Computed values

V6MnCo (space group P4/mmm), neutral Mn-on-Co antisite, 32-atom cell / HSE / near-Fermi-level density of states (DOS, window half-width ≈ 0.4 eV): 0.711 states/eV per atom
V3Ag2 (space group I4/mmm), Fe substituting for V (8-fold site), 1 in 15 / r²SCAN / energy of substitution: 0.84 eV
CuNiV2O7 (space group Cc, no. 9) / r²SCAN (remark: doubtful) / direction-averaged hole mass mh (harmonic mean): 2.104 m_0
chalcopyrite silver aluminum disulfide, point defect In_Ag, 1/8 substitution / r²SCAN / energy of substitution: 1.14 eV
In5N2P3(010) surface (space group Cm, no. 8), 3.9 Å thick film / GGA-PBEsol / ionisation energy: 5.49 eV
tetragonal yttrium dicarbide (space group I4/mmm, no. 139), point defect F_C, 1/16 substitution / GGA-PBEsol / near-Fermi-level density of states (DOS, window half-width ≈ 0.4 eV): 0.246 states/eV per atom
Ba3LaY3O9 (space group R3) / GGA-PBEsol / V/N: 17.3 Å³ per atom
Ni3Fe(100) surface (space group P4/nmm, no. 129), 4.9 Å thick film / BLYP / theoretical energy gap: 0.00 eV
Y2Ga2Se(11-20) surface (space group R-3m, no. 166), 8.2 Å thick film / r²SCAN / average distance from each atom to its closest neighbor: 2.705 Å / film thickness measured between the outermost atomic centers: 6.588 Å / shortest nearest-neighbor distance: 2.418 Å
La3Ga4 (space group Immm, no. 71) / HSE / theoretical energy gap: 0.00 eV
EuMn2As2 (space group P-3m1, no. 164), neutral point defect B_i, periodic cell with 30 atoms / HSE / near-Fermi-level density of states (DOS, window half-width ≈ 0.4 eV): 0.170 states/eV per atom / total spin magnetic moment of the cell: 0.001 Bohr magnetons / largest single-site spin moment (m_max): 6.907 Bohr magnetons
gray arsenic (space group R-3m, no. 166), two-dimensional structure, 1-layer / r2SCAN+D3(BJ) / cleavage energy: 0.35 J/m²